Simulation summary

gaseous HfEt, name: ethylhafnium by G0W0@ωB97X-D3(BJ)//ωB97X-D3(BJ) (remark: not checked against measurements) => binding energy of occupied level 1 (counted from the highest, with levels of like energy grouped) 6.1 eV, binding energy of occupied level 2 (counted from the highest, with levels of like energy grouped) 6.3 eV, binding energy of occupied level 3 (counted from the highest, with levels of like energy grouped) 7.0 eV, binding energy of occupied level 4 (counted from the highest, with levels of like energy grouped) 9.5 eV, binding energy of occupied level 5 (counted from the highest, with levels of like energy grouped) 12.6 eV, binding energy of occupied level 6 (counted from the highest, with levels of like energy grouped) 12.9 eV